MgY₂ZrN₄ (space group I4̄2m) | DFT-PBEsol | directionally averaged hole effective mass (harmonic mean) 1.401 m₀ | VRH shear modulus G 36.52 GPa | modulus of elasticity (Hill average) 99.38 GPa | single-crystal elastic constant C11 147.3 GPa | single-crystal elastic constant C12 101.8 GPa
Mg₄SO₃ (space group Amm2) | DFT-r2SCAN (remark: doubtful) | directionally averaged hole effective mass (harmonic mean) 0.784 m₀